compound, space group, functional, remark, formation energy per atom [eV/atom]
AlScO3, "R32, no. 155", SCAN, doubtful: it includes the strain energy of another functional's geometry, -3.58